Computed values

Crystal & Symmetry & Case & Method & Remark & Isotropic ²⁹Si hyperfine parameter A$_{iso}$ [MHz] & A$_{dip}$(²⁹Si) (A∥ = A$_{iso}$ + 2A_dip) [MHz] \\
\hline
silicon (Si) & - & Sb–vacancy pair (V$_\text{Si}$–Sb$_\text{Si}$), charge 0, spin 1/2, about Cs symmetry, nucleus: Si with 3 Si at 2.34 to 2.35 Å and 1 Sb at 2.59 Å, 6.02 Å from the atom with the most spin & r²SCAN on HSE06 geometries & the ground state is unsure; the isotropic part lacks core polarization & -20.9 & -5.35 \\
alpha-quartz SiO2 & P3221 & Ag on Si's site, charge 0, spin 1/2, about C2 symmetry, nucleus: Si with 4 O at 1.61 to 1.65 Å, 1.65 Å from the atom with the most spin, mean of 2 alike & r²SCAN on HSE06 geometries & HSE06, which gave the structure, may spread the hole too far; the isotropic part lacks core polarization & 18.3 & -1.46 \\
disilicon dinitride oxide (Si$_2$N$_2$O) & Cmc2$_1$ & complex formed by an interstitial H atom and Si-site P (H$_\text{i}$–P$_\text{Si}$), charge -1, spin 1/2, about C1 symmetry, nucleus: Si with 3 N at 1.64 to 1.75 Å and 1 O at 1.65 Å, 4.1 Å from the atom with the most spin & DD-PBE0 on HSE06 geometries & this charge is never the stable one; the isotropic part lacks core polarization & -7.89 & -1.12 \\
beta-Si3N4 & P63/m & C on N's site next to interstitial O, charge 0, spin 1/2, on the N site with 3 Si at a mean 1.74 Å, about Cs symmetry, nucleus: Si with 3 N at 1.72 to 1.73 Å and 1 C at 1.89 Å, 2.54 Å from the atom with the most spin, mean of 2 alike & DD-PBE0 on HSE06 geometries & the isotropic part lacks core polarization & -113 & -10.4 \\
3C-SiC & F-43m & vacancy of Si next to interstitial H, 3C polytype, charge -1, spin 1, about C3v symmetry, nucleus: Si with 4 C at 1.83 to 1.91 Å, 1.83 Å from the atom with the most spin, mean of 3 alike & HSE06 hybrid DFT & the isotropic part lacks core polarization & 12.9 & 0.10 \\
α-Al2O3 & R-3c & Si on Al's site next to a vacancy of O, charge -2, spin 1/2, about C1 symmetry, nucleus: Si with 1 O at 1.90 Å, part of the defect and with the most spin & r²SCAN on HSE06 geometries & the isotropic part lacks core polarization & -821 & -74.0 \\